Calculations on a C atom (in C7H12HfNO; bonded to H, 2 C and Hf; one of 5 alike) of the adsorbed product of the step O-Hf(C5H5)(NMe2)2* + H2O → O-Hf(C5H5)(NMe2)(OH)* + HNMe2 (earlier: HfCp(NMe2)3 binds at O-H and loses NMe2 as HNMe2) on surface-hydroxylated m-HfO2(001) (7.6 OH_br/nm²) (coverage 0.95 per nm²) with r²SCAN ΔSCF on r²SCAN+rVV10 geometries (remark: its lab check passed, but had no case like this; the product may have lower forms) yield a C 1s BE (vs. E_vac of the adsorbate-free surface, one-point calibration to experiment) of 289.95 eV.

Calculations on a C atom (bonded to H and 2 C; one of 3 alike) of intact adsorbed pyridine on bare InP (110) substrate (coverage 0.68 per nm²) with PBEsol ΔSCF on r²SCAN+rVV10 geometries (remark: its lab check passed, but had no case like this; less sure, as electrons probably drifted into a level that the hole pulls down) yield a C 1s BE (vs. E_vac of the adsorbate-free surface, one-point calibration to experiment) of 290.39 eV.

Calculations on a C atom (bonded to 3 H and C; one of 4 alike) of intact adsorbed Ti(OEt)4 on hydroxylated α-Al2O3(0001) surface with 15.3 bridging OH groups per nm² (coverage 0.73 per nm²) with r²SCAN ΔSCF on r²SCAN+rVV10 geometries (remark: its lab check passed, but had no case like this) yield a C 1s BE (vs. E_vac of the adsorbate-free surface, one-point calibration to experiment) of 289.62 eV.

Calculations on a C atom (bonded to H, 2 C and Zr; one of 5 alike) of intact adsorbed ZrCp(NMe2)3 on pristine (001) facet of C54-type TiSi2 (coverage 0.64 per nm²) with r²SCAN ΔSCF on r²SCAN+rVV10 geometries (remark: its lab check passed, but had no case like this; the thin slab distorts; the surface is metastable, as it has a lower form; at best metastable, as a reacted form is lower; a charge-transfer final state, so the main line may lie higher) yield a BE(C 1s) relative to the Fermi edge with single-line experimental calibration of 285.28 eV.

With r²SCAN ΔSCF on r²SCAN+rVV10 geometries, we obtain for a C atom (in C5H7CuO2; bonded to H and 2 C) of the adsorbed product of the step Cu(acac)2 → Cu(acac)* + acac* on clean Ir(111) (coverage 0.98 per nm²) (remark: its lab check passed, but had no case like this; the product may have lower forms; the hole is probably overscreened in this small cell; a charge-transfer final state, so the main line may lie higher) a BE(C 1s) relative to the Fermi edge with single-line experimental calibration of 283.95 eV.

With RPBE ΔSCF on r²SCAN+rVV10 geometries, we obtain for a C atom (in C5H14NSi; bonded to 3 H and N) of reacted SiMe3(NMe2) (split into C5H14NSi (on Ti) and H (on Ti)) on clean Ti(0001) (coverage 0.84 per nm²) (remark: its lab check passed, but had no case like this; other products may be lower) a BE(C 1s) relative to the Fermi edge with single-line experimental calibration of 285.85 eV.

With RPBE ΔSCF on r²SCAN+rVV10 geometries, we obtain for a C atom (bonded to O and Co; one of 6 alike) of gaseous dicobalt octacarbonyl (Co2(CO)8) (isolated molecule) a C 1s binding energy (referenced to the vacuum level, calibrated to one measured line) of 293.48 eV and a C 1s XPS peak shift in binding energy, referenced to C with 4 bonded H neighbours in CH4 vapour of 2.64 eV.

With HSE06 ΔSCF on r²SCAN+rVV10 geometries, we obtain for a C atom (in C4H10Al; bonded to 2 H, C and Al; one of 2 alike) of the adsorbed product of the step O-H* + AlEt3 → O-AlEt2* + C2H6 on hydroxylated monoclinic ZrO2(001), with 7.5 bridging OH per nm² (coverage 0.93 per nm²) (remark: its lab check passed, but had no case like this; the product may have lower forms) a C 1s BE (vs. E_vac of the adsorbate-free surface, one-point calibration to experiment) of 288.05 eV.

Calculations on a C atom (in C5H7O2; bonded to O and 2 C; one of 2 alike) of reacted acetylacetone (enol) (split into C5H7O2 (on Y) and H (on O)) on clean bixbyite Y2O3(111) surface (coverage 0.52 per nm²) with HSE06 ΔSCF on r²SCAN+rVV10 geometries (remark: its lab check passed, but had no case like this; other products may be lower; less sure, as electrons probably drifted into a level that the hole pulls down) yield a C 1s BE (vs. E_vac of the adsorbate-free surface, one-point calibration to experiment) of 292.24 eV.

Calculations on a C atom (bonded to O and Cr; one of 3 alike) of intact adsorbed Cr(CO)6 on 0.25 ML O(hcp)/Ru(0001)-(2×2) (coverage 0.99 per nm²) with PBEsol ΔSCF on r²SCAN+rVV10 geometries (remark: its lab check passed, but had no case like this; at best metastable, as a reacted form is lower) yield a BE(C 1s) relative to the Fermi edge with single-line experimental calibration of 286.27 eV.

With PBEsol ΔSCF on r²SCAN+rVV10 geometries, we obtain for a C atom (in C12H30HfN3; bonded to 3 H and C; one of 6 alike) of reacted Hf(NEt2)4 (split into C12H30HfN3 (on O) and C4H10N (on Mo)) on Mo(110) slab with a p(2×1) array of O adatoms in threefold-coordinated hollows (½ monolayer) (coverage 0.55 per nm²) (remark: its lab check passed, but had no case like this; other products may be lower) a BE(C 1s) relative to the Fermi edge with single-line experimental calibration of 284.54 eV.

With PBEsol ΔSCF on r²SCAN+rVV10 geometries, we obtain for a C atom (in C9H21O3Ti; bonded to 3 H and C; one of 6 alike) of the adsorbed product of the step Ti(OiPr)4 → Ti(OiPr)3* + OiPr* on bare TiN (100) substrate (coverage 0.86 per nm²) (remark: its lab check passed, but had no case like this; not fully relaxed in its magnetic state; the product may have lower forms; the hole is probably overscreened in this small cell) a BE(C 1s) relative to the Fermi edge with single-line experimental calibration of 286.04 eV.